Ba2ZrTe4 (I4/mmm) by PBEsol (remark: doubtful: it includes the strain energy of another functional's geometry) => formation energy per atom -1.27 eV atom⁻¹
Mn₂AsCl (P4mm, #99), +1.2% (001) biaxial strain by rev-vdW-DF2 => volume 20.5 Å³ per atom